Calculated properties

* non-crystalline InGaZnO4, O atom (bonded to 1 In, 1 Ga and 2 Zn; 3.72 Å from the defect) at an O vacancy holding one H (charge -1; as H on metal; the missing O was bonded to 1 In, 1 Ga and 2 Zn; nearest metals Zn at 1.9 Å, Zn at 2.1 Å, In at 2.7 Å, Ga at 2.7 Å and Zn at 3.1 Å): r2SCAN (remark: such values missed their lab check; a learned potential made the glass; metals trap two of the electrons, and in HSE06 such forms are almost never as stable as charge +1) quadrupole coupling C_Q of ¹⁷O 2.69 MHz, field-gradient asymmetry η 0.12